First-principles data

compound	space group	case	method	calculated VBM–CBM gap [eV]	experiment
trigonal In2Al4P3Sb3	P3m1, #156	-	HSE06 hybrid DFT	1.06	-
Mg3ZnO4	C2/m	-1.6% biaxial strain in the (010) plane	HSE06 hybrid DFT	5.30	-
orthorhombic Hf2Ta2CN3	Cmmm, #65	lattice parameters set to Hf2Zr2CN3 values	HSE06 hybrid DFT	0.00	-
cubic HfO2	Pa-3, #205	lattice parameters set to PtO2 values	GGA-PBEsol	3.93	unstrained HfO2 (phase not stated): band gap = 5.8 eV
trigonal Sn2PtS4Se2	P3m1, #156	-	MVS	0.99	-
orthorhombic ordered CdS0.25Se0.75	Pmn21, #31	-	HISS	2.13	-
tetragonal MgAg2SnSe4	I-42m, #121	-	HSE06 hybrid DFT	1.06	-
trigonal ordered Hf0.5Zr0.5S2	P-3m1, #164	1/1 superlattice	GW (G₀W₀@HSE06)	2.00	-
cubic Pd2AgAs	Fm-3m, #225	lattice parameters set to Pd2AgSb values	HSE06 hybrid DFT	0.00	-
WMo2Se2Te4	P3m1	-	HSE06 hybrid DFT	0.87	-
CdTe	-	-2% equibiaxial strain in (111)	HSE06 hybrid DFT	1.52	unstrained CdTe (F-43m): band gap = 1.4 eV (298 K, direct)
rhombohedral Ba3La4O9	R-3, #148	-	GGA-PBEsol	2.76	-